Simulation summary

compound, space group, theory, remark, result
orthorhombic YV2Fe5Co5, No. 44, r2SCAN, -, net moment 1.31 μB/atom
tetragonal Y2Rh4GaGe3, No. 115, r2SCAN, -, nearest neighbours (Rh–Ge) 2.39 Å; nearest neighbours (Rh–Ga) 2.48 Å; nearest neighbours (Y–Rh) 3.16 Å
K2Cu2HfSe4, C2/m, r2SCAN, -, distance to the next valence band 0.38 eV
URh6In, P4/mmm, r2SCAN, -, interband ε2 (3 eV) 22; interband ε2 (5 eV) 8.9
Ca2IBr3, P-3m1, HSE06, -, computed band gap 5.28 eV
triclinic C7H11ClCuN2O, No. 2, r2SCAN+rVV10, -, mean Bader basin volume (N) 10.7 Å³; mean Bader basin volume (H) 6.2 Å³; mean Bader basin volume (Cu) 13.6 Å³; mean Bader basin volume (C) 9.2 Å³; mean Bader basin volume (O) 12.7 Å³; mean Bader basin volume (Cl) 30.9 Å³
monoclinic Ra2MgBr6, No. 14, r2SCAN+rVV10, -, mean Bader basin volume (Ra) 31.1 Å³; mean Bader basin volume (Mg) 5.9 Å³; mean Bader basin volume (Br) 38.8 Å³
LiRhI4, C2/m, r2SCAN+rVV10, -, electron mass within layers 0.82 m_e; electron density of states mass 4.6 m_e; effective density of conduction states at 300 K 2.4e+20 per cm³; distance to the next conduction band 0.37 eV; hole mass 0.84 m_e; hole mass within layers 0.65 m_e
monoclinic AuSbP2F12, No. 14, r2SCAN+rVV10, -, energy of formation -2.43 eV/atom
BiMnVO5, P-1, r2SCAN+U, -, mean electron mass 3.10 m_e
Ba2AlRuO6, Fm-3m, r2SCAN, -, mean Bader basin volume (Ba) 19.6 Å³; mean Bader basin volume (Al) 3.4 Å³; mean Bader basin volume (Ru) 9.8 Å³; mean Bader basin volume (O) 11.8 Å³
monoclinic Sr2InSn2, No. 12, r2SCAN, "metallic, and in good metals electrons carry most of the heat", bulk over shear modulus 2.17; longitudinal sound speed 3.32 km/s; transverse sound speed 1.77 km/s; mean sound speed 1.98 km/s; Debye temperature 185 K; minimum lattice thermal conductivity 0.38 W/(m K)
monoclinic WNi2Rh2, No. 12, r2SCAN, -, states at the Fermi level per eV per atom of its element (W 5d) 0.80; states at the Fermi level per eV per atom of its element (Ni 3d) 1.25; states at the Fermi level per eV per atom of its element (Rh 4d) 0.97
triclinic CsPu2O8, No. 1, r2SCAN, -, computed least direct gap 0.83 eV; computed band gap with spin-orbit coupling 0.43 eV
hexagonal NiPdGe, No. 189, r2SCAN, -, nearest neighbours (Ni–Ge) 2.37 Å; nearest neighbours (Pd–Ge) 2.51 Å
tetragonal MgNi2Al9, No. 141, r2SCAN, -, permittivity at 633 nm (ε1) -19; permittivity at 633 nm (ε2) 35
PbC12N4H10Br2, P-1, r2SCAN+rVV10, -, "electrons per atom (filled shells, N 2p) 3.4; band centre from the valence band top (filled shells, N 2p) -4.31 eV; electrons per atom (filled shells, H 1s) 0.7; band centre from the valence band top (filled shells, H 1s) -6.40 eV; electrons per atom (filled shells, Br 4p) 5.5; band centre from the valence band top (filled shells, Br 4p) -1.59 eV"
tetragonal YSc4Rh5, No. 123, r2SCAN, -, states at the Fermi level per eV per atom of its element (Y 4d) 0.30; states at the Fermi level per eV per atom of its element (Sc 3d) 0.23; states at the Fermi level per eV per atom of its element (Rh 4d) 0.27
monoclinic SrYAlSe4, No. 11, r2SCAN+rVV10 shifted to the HSE06 gap, -, computed onset above band gap 1.09 eV; onset of direct absorption at 10 per μm 3.72 eV; direct absorption at 589 nm 0.00 per μm; efficiency of an ideal solar cell 0.5 μm thick by direct absorption 3.3 %
SrMoO3(HAsO4)·H2O, C2/c, r2SCAN, -, bulk over shear modulus 3.65; longitudinal sound speed 3.93 km/s; transverse sound speed 1.76 km/s; mean sound speed 1.99 km/s; Debye temperature 257 K; minimum lattice thermal conductivity 0.78 W/(m K)
orthorhombic TaCo3Zn2, No. 65, r2SCAN, -, mean Bader charge (Ta) 1.12 e; mean Bader charge (Co) -0.43 e; mean Bader charge (Zn) 0.09 e
orthorhombic Au5Zn3, No. 71, r2SCAN, -, states at the Fermi level 0.27 per eV per atom
orthorhombic Ca2PuTe3, No. 71, r2SCAN+rVV10, -, "sizes of spin moments (with spin-orbit coupling, Pu) 5.19 μB"
triclinic MnSb2F12, No. 2, r2SCAN+U+rVV10, -, mean electron mass 0.77 m_e